* dried amorphous SiO₂ substrate with exposed, strained silicon sites and 1.4 × 10¹⁴ free OH groups per cm², O atom (bonded to S, and to Si of the surface) of intact adsorbed MeSO3H, coverage = 0.69/nm2: r2SCAN ΔSCF on r2SCAN+rVV10 geometries (remark: its lab check passed, but had no case like this; one small patch, and a learned potential made the glass; the surface is metastable, as it has a lower form; at best metastable, as a reacted form is lower) core-level O 1s binding energy (from the vacuum level of the adsorbate-free surface, calibrated to one measured line) 539.73 eV, core-level O 1s binding-energy shift (relative to the substrate's own line) 1.56 eV, initial-state part of the O 1s shift (relative to the substrate's own line) 1.64 eV, final-state (screening) part of the O 1s shift (relative to the substrate's own line) -0.08 eV
* amorphous InGaZnO4 of low density (4.75 g/cm³), O atom (bonded to 1 In, 1 Ga and 1 Zn; 2.47 Å from the defect) at an O vacancy holding two H (charge 0; as two H on metals; the missing O was bonded to 2 In, 1 Ga and 1 Zn; nearest metals Zn at 2.0 Å, Ga at 2.4 Å, In at 2.5 Å, In at 2.5 Å and Ga at 3.3 Å): DFT-r2SCAN (remark: not checked against measurements; a learned potential made the glass; with the core hole its sign may differ) initial-state O 1s binding-energy shift (relative to its element's mean in the defect-free film) -0.46 eV, initial-state O 1s binding-energy shift (relative to the same atom without the defect) 0.12 eV
* W(110) (clean surface), reaction [S]* + Hf(NMe2)4 → NMe2* + [S]Hf(NMe2)3* (Hf(NMe2)4 = tetrakis(dimethylamido)hafnium) at a full inhibitor layer of butanethiol (bound by BuSH → C4H9* + S* + ½ H2; 2.7 per nm²), surface cell area 1.48 nm², p = 10 Pa: transition-state theory on rev-vdW-DF2//r2SCAN+rVV10 (remark: not checked against measurements; from a constrained structure, not a true saddle; the product can fall back, so it assumes a further step that takes 1 s; the separated products may be too high; with estimated vibrations) log10 of the net rate per site in s⁻¹, ignoring competing reactions (150 °C) -20.8, log10 of the net rate per site in s⁻¹, ignoring competing reactions (250 °C) -20.6, log10 of the net rate per site in s⁻¹, ignoring competing reactions (350 °C) -20.5
* surface-fluorinated (1̄11)-oriented monoclinic HfO₂ (fluorine areal density 18.3 nm⁻²), Hf atom (bonded to 4 N, and to 2 F of the surface) of intact adsorbed Hf(NMe2)4, coverage = 0.76/nm2: HSE06 ΔSCF on r2SCAN+rVV10 geometries (remark: its lab check passed, but had no case like this; the surface is metastable, as it has a lower form; a bond of the surface opens; less sure for a transition metal in a compound) core-level Hf 4f7/2 binding-energy shift (relative to the substrate's own line) -0.74 eV
* HCHO adsorbed on Ru(0001) precovered with 1.9 (EtCp) per nm², 1.59 nm² cell: r2SCAN+rVV10//rev-vdW-DF2 (remark: the same calculation in rev-vdW-DF2 missed its lab check on clean surfaces) adsorption energy (negative if bound) -1.48 eV
* otherwise H-covered Si(001)-2×1 with rebonded SB steps, reaction Ge2H6(g) → GeH3* + GeH3* (dissociative adsorption) at two neighbouring rebonded atoms at a step's foot (bare Si and bare Si), 4.73 nm² cell: RPBE//r2SCAN+rVV10 (remark: not checked against measurements; other bonds change too; the product isn't quite the equation's) reaction energy (from the separated reactants to the product) -0.77 eV
* gaseous MoSF2, name: difluorosulfidomolybdenum: ωB97M-V//ωB97X-D3(BJ) (remark: not checked against measurements) vertical ionization energy 9.43 eV, adiabatic ionization energy 9.02 eV, vertical electron affinity 1.90 eV, adiabatic electron affinity 2.21 eV, anion vertical detachment energy 2.44 eV